Simulation summary

formula; space group; functional; formation energy per atom [eV/atom]
Cs2Se3; Cmc21; r2SCAN+rVV10; -1.0